formula, symmetry, system, method, remark, result
orthorhombic PdNiGeSi, Pmm2, -, PBEsol, -, density of states within about 0.4 eV of the Fermi level 0.310 states/eV per atom
orthorhombic ordered Hf0.5Ti0.5Si, Pmc21, 3/3 SL, PBE, -, density of states within about 0.4 eV of the Fermi level 0.359 states/eV per atom
ThAg2, P6/mmm, -, r2SCAN+D3(BJ), -, density of states within about 0.4 eV of the Fermi level 0.617 states/eV per atom
orthorhombic Li2HfTa, Pmm2, -, RPBE, -, density of states within about 0.4 eV of the Fermi level 0.654 states/eV per atom
trigonal TiWC, P3m1, -, LDA, -, density of states within about 0.4 eV of the Fermi level 0.478 states/eV per atom
D019 Ti3Al, -, -, LDA, -, density of states within about 0.4 eV of the Fermi level 0.997 states/eV per atom
orthorhombic In2Ga2Sb3P, Cmm2, 1/1 SL, PBEsol, -, density of states within about 0.4 eV of the Fermi level 0.057 states/eV per atom
In2AlNSb2, I-4m2, -, r2SCAN+D3(BJ), "doubtful: the average over energy may be far from the value at the Fermi level itself, and can even change the other way", density of states within about 0.4 eV of the Fermi level 0.225 states/eV per atom
tetragonal NiPd, P4/nmm, 2/2 SL, PBE, -, density of states within about 0.4 eV of the Fermi level 1.415 states/eV per atom; spin polarisation near the Fermi level -54.47 %; largest spin moment on one atom 0.780 μB
HfMoN2, P-3m1, -, r2SCAN, -, density of states within about 0.4 eV of the Fermi level 0.322 states/eV per atom
FeCo2Mn, P4/mmm, -, r2SCAN, -, density of states within about 0.4 eV of the Fermi level 0.751 states/eV per atom; spin polarisation near the Fermi level -60.86 %; largest spin moment on one atom 3.349 μB
monoclinic Ag2CoSn, Pm, -, r2SCAN, -, density of states within about 0.4 eV of the Fermi level 0.445 states/eV per atom; spin polarisation near the Fermi level -40.08 %; largest spin moment on one atom 1.717 μB
trigonal ordered Zr0.5Ti0.5Se2, P-3m1, 1/1 SL, PBE+D3(BJ), -, density of states within about 0.4 eV of the Fermi level 0.267 states/eV per atom
orthorhombic TiPtGe2, Pmn21, -, PBEsol, -, density of states within about 0.4 eV of the Fermi level 0.457 states/eV per atom
trigonal CrSiMo2N4, P-3m1, 2/2 SL, PW91, -, density of states within about 0.4 eV of the Fermi level 0.476 states/eV per atom
hexagonal MoN, P63/mmc, -, r2SCAN, -, density of states within about 0.4 eV of the Fermi level 0.363 states/eV per atom
trigonal In3NPSb, P3m1, -, r2SCAN, -, density of states within about 0.4 eV of the Fermi level 0.189 states/eV per atom
orthorhombic IrPd, Pmmn, 2/2 SL, PBEsol, -, "density of states within about 0.4 eV of the Fermi level 1.140 states/eV per atom; Drude plasma energy (mean over directions) 6.012 eV; resistivity times mean free path, ρλ (mean over directions) 6.232 10⁻¹⁶ Ω m²"
tetragonal Ru2Co2Zn2SiGe, P-4m2, 2/2 SL, PBE, -, density of states within about 0.4 eV of the Fermi level 0.461 states/eV per atom
tetragonal Li2Ag4SnGe, P4/mmm, 1/1 SL, LAK, -, density of states within about 0.4 eV of the Fermi level 0.221 states/eV per atom
rhombohedral Au2Bi2PNCl2, R3m, 1/1 SL, rSCAN, -, density of states within about 0.4 eV of the Fermi level 0.336 states/eV per atom
GaSbAl2N2As2, P3m1, 1 + 1 superlattice, LDA, -, density of states within about 0.4 eV of the Fermi level 0.138 states/eV per atom
monoclinic ordered Hf0.5Ti0.5C, C2/m, -, PBE, -, density of states within about 0.4 eV of the Fermi level 0.162 states/eV per atom
hexagonal Y2In, P63/mmc, -, PBEsol, doubtful, density of states within about 0.4 eV of the Fermi level 1.096 states/eV per atom